orthorhombic Rh2Au6Ga3 (Immm), spin-unpolarized
functional: r2SCAN
shear modulus: 38 GPa
E: 105 GPa

HfMoP (P-62m)
functional: r2SCAN
shear modulus: 128 GPa
E: 321 GPa

monoclinic AlSbOF4 (Cc)
functional: r2SCAN
shear modulus: 29 GPa
E: 70 GPa

hexagonal FeNiGe (P6_3/mmc)
functional: r2SCAN
shear modulus: 51 GPa
E: 140 GPa

hexagonal TiTaMoB6 (P-6m2)
functional: r2SCAN
shear modulus: 211 GPa
E: 513 GPa

cubic AcPdSb (F-43m)
functional: r2SCAN+rVV10
shear modulus: 24 GPa
E: 64 GPa

rhombohedral Li3Sc3As4 (R-3m)
functional: r2SCAN
shear modulus: 56 GPa
E: 135 GPa

trigonal MgTi2SnO6 (P-3)
functional: r2SCAN+rVV10
shear modulus: 42 GPa
E: 102 GPa

orthorhombic EuGa2 (Cmmm)
functional: r2SCAN
shear modulus: 38 GPa
E: 91 GPa

HfCu2Ga5 (I4/mmm)
functional: r2SCAN
shear modulus: 41 GPa
E: 111 GPa

monoclinic AlB3O6 (P2_1)
functional: r2SCAN+rVV10
shear modulus: 110 GPa
E: 260 GPa

rhombohedral TlHgSbTe3 (R-3m)
functional: r2SCAN+rVV10
shear modulus: 11 GPa
E: 31 GPa

YbZrO3 (R-3)
functional: r2SCAN
shear modulus: 60 GPa
E: 158 GPa

tetragonal La2Pt (I4/mcm), spin-unpolarized
functional: r2SCAN
shear modulus: 12.5 GPa
E: 35.1 GPa

PdAu2Bi3 (P6322)
functional: r2SCAN
shear modulus: 19 GPa
E: 53 GPa

trigonal Ti3MoAl2 (P-3m1)
functional: PBE
shear modulus: 66.9 GPa
E: 173 GPa

tetragonal TlAgSnTe4 (I-4)
functional: r2SCAN+rVV10
shear modulus: 14 GPa
E: 37 GPa

hexagonal Sc2CF2 (P6_3mc)
functional: r2SCAN+rVV10
shear modulus: 56 GPa
E: 134 GPa

Pd3Zn (I4/mmm)
functional: r2SCAN
shear modulus: 41 GPa
E: 114 GPa

tetragonal NbSiAs (P4/nmm)
functional: r2SCAN
shear modulus: 103 GPa
E: 255 GPa

cubic Os2NbIn (Fm-3m)
functional: r2SCAN
shear modulus: 123 GPa
E: 318 GPa

LaPd2Cu (Cmcm)
functional: PBE
shear modulus: 23.9 GPa
E: 66 GPa

hexagonal Lu3RhAg2Sn3 (P-62m)
functional: r2SCAN
shear modulus: 51 GPa
E: 131 GPa

CsAsSO6 (P21/m)
functional: r2SCAN+rVV10
shear modulus: 22 GPa
E: 54 GPa